- UI2Cl in #63: r2SCAN+rVV10 minimum U–Cl interatomic distance 2.77 Å, minimum U–I interatomic distance 3.27 Å
- NaInAl2Br8 in #164: r2SCAN with spin–orbit coupling VB spin splitting 0.00 meV, valence-band spin-splitting strength α_v 0.00 eV Å, CB spin splitting 0.00 meV, spin-splitting strength α in the conduction band 0.00 eV Å